Calculations on the Bi_Mo defect (next to 6 S) in Mo₃NbS₇Se (Pm) (1 in 6) with HSE06+D3(BJ) yield a density of states within about 0.4 eV of the Fermi level of 0.125 states/eV per atom. With PBEsol, we obtain for Sr₂CaAg₂ intermetallic (P4/mbm) a density of states within about 0.4 eV of the Fermi level of 0.653 states/eV per atom. Calculations on the Ga_In defect in Sr₂Pt₄Zn₃In intermetallic (P4̄m2) (1 in 4) with r2SCAN yield a density of states within about 0.4 eV of the Fermi level of 0.339 states/eV per atom. Calculations on ScRhNiZn intermetallic (F4̄3m) with HSE06 yield a density of states within about 0.4 eV of the Fermi level of 0.380 states/eV per atom.